First-principles data

According to HSE06 hybrid DFT, sulfur substituting for molybdenum in a free-standing 2H Janus MoSSe single layer has a stable charge state at midgap Fermi level of 0.00 e, a stable charge state, max. of 1 e and a q$_{min}$ (stable charge states) of -1 e.

At the LAK with a full core hole on r²SCAN geometries level, the mean spectrum of 8 random O atoms in amorphous multicomponent oxide with In, Ga and Zn cations in a mole ratio of 2:1:1 (melt-quench model no. 4, without defects, 1 eV smearing, energy calibration from the experimental ZnO peak position) (remark: such values missed their lab check; a learned potential made the glass) shows an oxygen K-edge photoabsorption onset (defined by σ reaching 0.25 Mb) of 531.62 eV, a center of mass of the O K-edge XAS spectrum between 528 and 548 eV of 538.45 eV, an energy position of peak 1 of 2 in the O K-edge X-ray absorption near-edge structure of 533.3 eV and an energy position of oxygen K-edge XANES peak 2 of 2 of 537.7 eV.

According to PBEsol on r²SCAN+rVV10 geometries, an unsupported 5-cation-layer (111) slab cleaved from ferroelectric o-HfO$_2$ (Pca21) (bulk P along [001], H$_2$O surface density of 3 per 45 Å² on each of the two faces) (remark: not checked against measurements; includes the effect of the field from its faces' net charge) has a slab energy in excess of the bulk crystal and free H$_2$O at 0 K, divided by the total area of both surfaces of 0.019 J/m2 and an excess energy over the bulk monoclinic (P21/c) polymorph and free H$_2$O molecules at 0 K of 65.3 meV per cation.

At the LC-ωPBE-D3(BJ)/SMD//B3LYP-D4 level, the oxidation of the Si-Ge bond in the SiGe cluster model SiH$_2$(OH)-Ge(SiH$_3$)$_3$ by aqueous peracetic acid (reactants plus 3 explicit H2O, etchant conc. 1 M, multistep oxidative route) (remark: this method missed its lab check; in ωB97M-V/SMD it lies below a neighboring minimum, so is no barrier from that side) shows a G(TS1) − G(separated reactants) for Si–O bond formation with H transfer at 25 °C of 62.4 kJ mol⁻¹.

At the r2SCAN meta-GGA level, the recoil ejection of Ge from the surface of Si$_{0.5}$Ge$_{0.5}$(100)-p(2×2) (clean, buckled dimers) (kick along the outward normal to the Ge atom, which has 1 Ge-Ge and 2 Ge-Si bonds to the surface and lies 0.01 Å below the highest atom, 1.22 nm² cell at 0 K) shows a length of its Ge-Ge bond to the surface (before the kick) of 2.52 Å and a mean length of its Ge-Si bonds to the surface (before the kick) of 2.48 Å.

At the rev-vdW-DF2 level, bond scission in adsorbed CH$_2$NH yielding CHNH* + H* on the Si/Ti-terminated (131) plane of the C54 polymorph of TiSi$_2$ (Miller indices for a < b < c) (remark: not checked against measurements) shows a reaction energy E$_{rxn}$, non-interacting separate adsorbates of 0.14 eV.

According to r²SCAN-D4/SMD//B3LYP-D4, the aqueous cleavage of the Sn-O bond of Sn(OH)3-OSn(OH)2CH3 (a cluster model of a tin-oxo resist) by HF (3 further explicit waters, etchant at 1 mol/L, a path on which the metal first binds the new group) (remark: this method missed its lab check; in ωB97M-V/SMD it lies below a neighboring minimum, so is no barrier from that side; includes the metal's uptake of water; the metal may hold too few waters; forms with a further bridge, which can be much lower, were left out) has a ΔG(TS3, Sn–O cleavage) vs. separated reactants at 25 °C of -46.6 kJ mol⁻¹.

According to transition-state theory on optB88-vdW//r²SCAN+rVV10, tetrakis(dimethylamido)molybdenum adsorbed on a full inhibitor layer of acetic acid (bound by AcOH → C2H3O2* + ½ H2; 5.6 per nm²) on TiN(100) (clean surface) (1.78 nm² surface unit cell, gas-phase pressure of 10 Pa) (remark: not checked against measurements; its electronic state is in doubt; with estimated vibrations) has a common logarithm of the fraction of sites occupied by the intact molecule at equilibrium at 250 °C, disregarding reactions of -8.5.

At the TASK on r²SCAN geometries level, GaN (space group P6_3mc) doped with 6.1×10²⁰ cm⁻³ of Si replacing 1.39% of the Ga atoms (periodic dopants in the neutral charge state, lattice vectors of the r2SCAN-relaxed undoped host, spin-orbit effects omitted) (remark: the same calculation in HSE06 missed its lab check) shows a calculated dopant-induced band-gap change ΔE$_g$ between host-derived band edges of -0.011 eV.

According to transition-state theory on HSE06-D3(BJ)//r²SCAN+rVV10, the reaction BuSH → SBu* + H* (by S-H scission, opening one of the surface's Si-O bonds; BuSH = butanethiol) on a-SiO$_2$ with an OH site density of 4.1 sites/nm² (1.45 nm² surface unit cell, gas-phase pressure of 10 Pa) (remark: r2SCAN+rVV10 missed its lab check on sticking probabilities; a lower path may exist; one patch of a glass that a learned potential made; the slab has a lower form; with estimated vibrations) has a decadic logarithm of the rate coefficient in s⁻¹ for reaction out of the adsorbed state at 250 °C of -3.2.

At the ωB97X-D3(BJ) level, gaseous TaCl5(NHMe2)⁻ (doublet, anion of: pentachloro(dimethylamine)tantalum) shows a max. Hirshfeld spin on any one Cl atom of 0.06 and a Hirshfeld spin population on the dimethylamine ligand of 0.03.

At the PBE0-D3(BJ)//ωB97X-D3(BJ) level, the gas-phase dissociative ionization e⁻ + In(EtCp)Me2 → In(EtCp)Me + CH3⁺ + 2 e⁻ (remark: not checked against measurements) shows a thermodynamic threshold energy at 0 K of 12.44 eV.

At the HSE06 hybrid DFT level, a C self-interstitial next to Al replacing Si in 4H-carborundum (4H host, nearly Cs-symmetric S = 1/2 center at the silicon k site, net charge 0) shows a combined contribution of all aluminum atoms to the net spin magnetisation of 0.00 electrons, a combined contribution of all carbon atoms to the net spin magnetisation of 0.77 electrons and a combined contribution of all silicon atoms to the net spin magnetisation of 0.23 electrons.

According to r²SCAN+rVV10, the band of the rock of CH3 bonded to N (the highest in wavenumber of 3 such; 3 modes per cell) at the reacting site after the step N-H* + Hf(NMe2)4 → N-Hf(NMe2)3* + HNMe2 on saturated AlN(10$\bar{1}$0) with one Al–NH$_2$ bond per topmost Al and one N–H bond per topmost N (supercell cross-section 0.9 nm²) (remark: noisy force constants; the product may have lower forms) has an ω$_{harm}$ (lowest mode of the band) of 1246 1/cm, a harmonic frequency ω of the band's highest-frequency mode of 1275 1/cm, a harmonic frequency (E ⊥ surface) of 1264 1/cm and an ω$_{harm}$ (E ∥ surface) of 1259 1/cm.

At the PBEsol + Boltzmann transport level, silicon-terminated CoSi$_2$(111) (C1, CaF2 prototype) carrying one chemisorbed or physisorbed Al atom per cell (termination with the outermost layer 0.77 Å above the (Co) layer beneath it, 147 Å² surface supercell) (remark: the same calculation in r2SCAN missed its lab check on pure metals) shows a surface diffuseness 1 − p (0 = fully specular) of 0.416, a one surface's contribution to (ρ − ρ$_0$)d in a thick film of 7.72 μΩ cm nm, a diffuse electron scattering cross section per defect of 11.9 Å² and an added resistivity × thickness versus the clean surface, scaled to one defect per nm² of 2.22 μΩ cm nm.

At the HSE06 hybrid DFT level, Na2Tl [C2221] (r2SCAN structure, axes a < c < b) (remark: its Fermi surface is small, so slight doping could change this greatly) shows a ⟨v$_F$⟩ of 3.81 ×10⁵ m/s.

According to transition-state theory on optB88-vdW//r²SCAN+rVV10 (no better than guessing on published processes), the initial uptake of tricarbonyl(trimethylenemethane)ruthenium after the inhibitor bis(dimethylamino)dimethylsilane (100 Pa; a full layer wherever it stays) on TiN(111), with a full layer of O in the places of the next N, and H on one O in three versus methylated amorphous SiO2 (a model of SiOCH), with 2.8 Si-CH3 and 1.4 OH per nm² (precursor at 10 Pa) (remark: r2SCAN+rVV10 missed its lab check on sticking probabilities; first steps on ideal surfaces, not a film's selectivity; one patch of a glass that a learned potential made; the limits are for a further step that takes 1 s or no time; the slab may have a lower form; this approach missed its lab check on selectivity; uptake on SiOCH may be too high; uptake on oxidised TiN is rough) has a lower limit of log10 of the uptake rate on oxidised TiN over that on SiOCH at 150 °C of 4.6, a lower limit of log10 of the uptake rate on oxidised TiN over that on SiOCH at 250 °C of 3.6, a lower limit of log10 of the uptake rate on oxidised TiN over that on SiOCH at 350 °C of 1.3, a log10 of the oxidized-TiN/SiOCH uptake rate ratio, upper limit, at 150 °C of 6.9, a log10 of the oxidized-TiN/SiOCH uptake rate ratio, upper limit, at 250 °C of 5.4 and a log10 of the oxidized-TiN/SiOCH uptake rate ratio, upper limit, at 350 °C of 4.7.

At the LC-ωPBE-D3(BJ)/SMD//B3LYP-D4 level, the aqueous process that converts H$_2$O + Sc(OH)$_2$(NHSc(OH)$_2$(H$_2$O))(H$_2$O) to Sc(OH)$_2$(NH$_2$)(H$_2$O) + Sc(OH)$_3$(H$_2$O) (undissociated solutes at 1 mol L⁻¹ in pure water, no explicit solvent molecules) (remark: checked against only a few measurements) shows a Gibbs free energy of reaction at 25 °C of -44.9 kJ mol⁻¹.

According to HSE06 on r²SCAN+rVV10 geometries, a bilayer of α-In2Se3-type Ga2Se3 (fourfold side up) on α-In2Se3-type Ga2Se3 (fourfold side down) in AbBcA BcAaB stacking (stacking listed bottom to top, anions in uppercase) (remark: not checked against measurements) has a valence-band maximum (VBM) aligned to the vacuum above the slab (at a fraction 0.32 of the Γ→M line) of -5.270 eV, a projected weight of the highest-energy valence band state on layer 1 from the bottom of 50 %, a projected weight of the highest-energy valence band state on layer 2 from the bottom of 50 %, a CBM at Γ vs. vacuum (top surface) of -3.561 eV, a fraction of the CBM state localized on layer 1 from the bottom of 50 % and a fraction of the CBM state localized on layer 2 from the bottom of 50 %.

According to r²SCAN+rVV10, an unsupported 6-cation-layer (001) slab cleaved from ferroelectric o-HfO$_2$ (Pca21) (Ce-doped in the outermost cation plane of the positive polar face, 1 Hf replaced per 1×2 cell of 52 Å², 2 OH⁻ per cell added to that face and 2 H⁺ to the negative face, polar axis c) (remark: not checked against measurements; sensitive to the arrangement of H; the k-mesh can miss a band edge) has an ionization energy at the positive polar face of 6.88 eV, an ionization potential of the negatively polarized surface of 5.78 eV, an EA of the positively polarized surface of 4.94 eV, an electron affinity of the negative polar surface of 3.84 eV and a calculated band gap (counting any surface states) of 1.94 eV.

According to LAK with a full core hole on r²SCAN geometries, an O atom (neighbours Zn at 1.85 Å (which has 3 O), Ga at 1.90 Å (4 O), In at 2.12 Å (3 O); 2.68 Å from the defect) at an O vacancy (charge 0; the missing O was bonded to 2 In and 1 Zn; nearest metals In at 2.1 Å, In at 2.2 Å, Zn at 2.5 Å, Zn at 2.8 Å and Zn at 3.6 Å) in amorphous InGaZnO4 of low density (4.75 g/cm³) (remark: such values missed their lab check; a learned potential made the glass) has an O K-edge onset energy relative to that of the same atom in the defect-free cell of -0.44 eV and a defect-induced shift of the same atom's O K-edge absorption centroid of -0.19 eV.

At the LAK with a full core hole on r²SCAN geometries level, an O atom (neighbours Ga at 1.84 Å (which has 5 O), Ga at 1.93 Å (6 O), Ga at 2.12 Å (5 O), Ga at 2.15 Å (5 O)) in am-Ga$_2$O$_3$ (melt-quench model no. 1, without defects, 1 eV smearing, energy calibration from the experimental ZnO peak position) (remark: such values missed their lab check; a learned potential made the glass) shows an oxygen K-edge photoabsorption onset (defined by σ reaching 0.25 Mb) of 532.99 eV, a center of mass of the O K-edge XAS spectrum between 528 and 548 eV of 538.92 eV, an energy position of peak 1 of 4 in the O K-edge X-ray absorption near-edge structure of 534.8 eV, an energy position of oxygen K-edge XANES peak 2 of 4 of 538.8 eV, an energy of the 3rd of 4 absorption maxima at the oxygen K edge of 540.5 eV and an oxygen K-edge absorption peak energy (4th of 4 peaks) of 542.9 eV.

According to RPBE//rev-vdW-DF2, dissociation of adsorbed MoOBr into MoO* and Br* on Si-terminated t-MoSi$_2$(112) (tetragonal) has a barrier height from the adsorbed reactant to the transition state of 0.55 eV.

According to r²SCAN+rVV10//rev-vdW-DF2, Al–Br bond cleavage (Al(CH$_3$CH(CH$_2$)CH$_3$)2Br* → Al(CH$_3$CH(CH$_2$)CH$_3$)2* + Br*) on the Al/Sc termination of Al$_3$Sc(111) (remark: the same calculation in rev-vdW-DF2 missed its lab check; no saddle, as the path falls straight to the products) has an E$_{max}$(proposed path) − E(adsorbed reactant) of 0.05 eV and a top of the proposed energy profile, with the gas-phase reactant as the zero of energy of -1.93 eV.